Y8P3S4 (space group C2/m) was studied in DFT (r2SCAN), where its volume-normalised absorption cross-section of a small spherical particle in water over 400–700 nm equals 27 μm²/μm³ and its volume-normalised absorption cross-section of a small spherical particle in water over 700–1350 nm equals 11 μm²/μm³.
Ti3NbAl2 (space group P-3m1) was studied in DFT (r2SCAN), where its volume-normalised absorption cross-section of a small spherical particle in water over 400–700 nm equals 12 μm²/μm³ and its volume-normalised absorption cross-section of a small spherical particle in water over 700–1350 nm equals 4.6 μm²/μm³.
Y3AuGa3 (space group C2/m) was studied in DFT (r2SCAN), where its volume-normalised absorption cross-section of a small spherical particle in water over 400–700 nm equals 20 μm²/μm³ and its volume-normalised absorption cross-section of a small spherical particle in water over 700–1350 nm equals 6.3 μm²/μm³.
Within DFT (r2SCAN), NbCuGeSi (space group P4/nmm) is found to have a volume-normalised absorption cross-section of a small spherical particle in water over 400–700 nm of 9.4 μm²/μm³ and a volume-normalised absorption cross-section of a small spherical particle in water over 700–1350 nm of 3.1 μm²/μm³.
Within DFT (r2SCAN), Ca4AgAuN2 (space group Amm2) is found to have a volume-normalised absorption cross-section of a small spherical particle in water over 400–700 nm of 22 μm²/μm³ and a volume-normalised absorption cross-section of a small spherical particle in water over 700–1350 nm of 6.5 μm²/μm³.
Within DFT (r2SCAN), Hf2AuAl3 (space group Fmmm) is found to have a volume-normalised absorption cross-section of a small spherical particle in water over 400–700 nm of 12 μm²/μm³ and a volume-normalised absorption cross-section of a small spherical particle in water over 700–1350 nm of 4.8 μm²/μm³.
Within DFT (r2SCAN), Mg3RuPd2In3 (space group P-62m) is found to have a volume-normalised absorption cross-section of a small spherical particle in water over 400–700 nm of 20 μm²/μm³ and a volume-normalised absorption cross-section of a small spherical particle in water over 700–1350 nm of 4.9 μm²/μm³.
LaNiPdGe2 (space group P4/nmm) was studied in DFT (r2SCAN), where its volume-normalised absorption cross-section of a small spherical particle in water over 400–700 nm equals 21 μm²/μm³ and its volume-normalised absorption cross-section of a small spherical particle in water over 700–1350 nm equals 7.0 μm²/μm³.
Y4Co3Ga16 (space group P4/mmm) was studied in DFT (r2SCAN), where its volume-normalised absorption cross-section of a small spherical particle in water over 400–700 nm equals 9.5 μm²/μm³ and its volume-normalised absorption cross-section of a small spherical particle in water over 700–1350 nm equals 3.2 μm²/μm³.
Within DFT (r2SCAN), SrIrAuGa2 (space group P4/nmm) is found to have a volume-normalised absorption cross-section of a small spherical particle in water over 400–700 nm of 22 μm²/μm³ and a volume-normalised absorption cross-section of a small spherical particle in water over 700–1350 nm of 4.9 μm²/μm³.
Within r²SCAN+rVV10, Sb2Te (space group Cmcm) is found to have a volume-normalised absorption cross-section of a small spherical particle in water over 400–700 nm of 6.0 μm²/μm³ and a volume-normalised absorption cross-section of a small spherical particle in water over 700–1350 nm of 1.1 μm²/μm³.
Within DFT (r2SCAN), Ta4AuC2S (space group P-6m2) is found to have a volume-normalised absorption cross-section of a small spherical particle in water over 400–700 nm of 16 μm²/μm³ and a volume-normalised absorption cross-section of a small spherical particle in water over 700–1350 nm of 3.6 μm²/μm³.
NiPd3Cu12 (space group P4/mmm) was studied in DFT (r2SCAN), where its volume-normalised absorption cross-section of a small spherical particle in water over 400–700 nm equals 20 μm²/μm³ and its volume-normalised absorption cross-section of a small spherical particle in water over 700–1350 nm equals 4.7 μm²/μm³.
Within DFT (r2SCAN), Ca2Rh4InSn3 (space group P-4m2) is found to have a volume-normalised absorption cross-section of a small spherical particle in water over 400–700 nm of 26 μm²/μm³ and a volume-normalised absorption cross-section of a small spherical particle in water over 700–1350 nm of 5.2 μm²/μm³.
Within DFT (r2SCAN), Ta5Al3 (space group Cmmm) is found to have a volume-normalised absorption cross-section of a small spherical particle in water over 400–700 nm of 12 μm²/μm³ and a volume-normalised absorption cross-section of a small spherical particle in water over 700–1350 nm of 4.5 μm²/μm³.
Within DFT (r2SCAN), BaPb3 (space group R-3m) is found to have a volume-normalised absorption cross-section of a small spherical particle in water over 400–700 nm of 16 μm²/μm³ and a volume-normalised absorption cross-section of a small spherical particle in water over 700–1350 nm of 3.8 μm²/μm³.
Within DFT (r2SCAN), La2PdZn3Ge4 (space group P-4m2) is found to have a volume-normalised absorption cross-section of a small spherical particle in water over 400–700 nm of 14 μm²/μm³ and a volume-normalised absorption cross-section of a small spherical particle in water over 700–1350 nm of 4.1 μm²/μm³.
Within DFT (r2SCAN), Zr2Bi (space group C2/m) is found to have a volume-normalised absorption cross-section of a small spherical particle in water over 400–700 nm of 11 μm²/μm³ and a volume-normalised absorption cross-section of a small spherical particle in water over 700–1350 nm of 3.7 μm²/μm³.
Within DFT (r2SCAN), CaCuSn2 (space group Immm) is found to have a volume-normalised absorption cross-section of a small spherical particle in water over 400–700 nm of 16 μm²/μm³ and a volume-normalised absorption cross-section of a small spherical particle in water over 700–1350 nm of 4.9 μm²/μm³.
La3RhPt (space group P21/m) was studied in DFT (r2SCAN), where its volume-normalised absorption cross-section of a small spherical particle in water over 400–700 nm equals 18 μm²/μm³ and its volume-normalised absorption cross-section of a small spherical particle in water over 700–1350 nm equals 5.4 μm²/μm³.
La3Zn2Al9 (space group Immm) was studied in DFT (r2SCAN), where its volume-normalised absorption cross-section of a small spherical particle in water over 400–700 nm equals 11 μm²/μm³ and its volume-normalised absorption cross-section of a small spherical particle in water over 700–1350 nm equals 3.9 μm²/μm³.
Within r²SCAN+rVV10, BaMgBiSb (space group I4/mmm) is found to have a volume-normalised absorption cross-section of a small spherical particle in water over 400–700 nm of 7.8 μm²/μm³ and a volume-normalised absorption cross-section of a small spherical particle in water over 700–1350 nm of 15 μm²/μm³.
Cu3Au3Zn2 (space group Immm) was studied in DFT (r2SCAN), where its volume-normalised absorption cross-section of a small spherical particle in water over 400–700 nm equals 26 μm²/μm³ and its volume-normalised absorption cross-section of a small spherical particle in water over 700–1350 nm equals 1.2 μm²/μm³.
Within DFT (r2SCAN), Ca2Au5Ge2 (space group P4/mmm) is found to have a volume-normalised absorption cross-section of a small spherical particle in water over 400–700 nm of 18 μm²/μm³ and a volume-normalised absorption cross-section of a small spherical particle in water over 700–1350 nm of 5.0 μm²/μm³.